{"formula": "the reaction Ni(acac)* → Ni* + acac* on Al/Ni-terminated NiAl(110) precovered with 6.4 O per nm²", "case": "0.94 nm² cell, acac: acetylacetonate", "xc": "rev-vdW-DF2", "remark": "the saddle has no imaginary mode on a rigid slab; the search may have missed a lower arrangement of the layer", "d(Ni–O) at the transition state for the bond being cleaved [angstrom]": 2.49, "net Bader charge on the adsorbate in the activated complex [e]": -1.60, "ZPE difference between transition state and initial state [eV]": -0.04}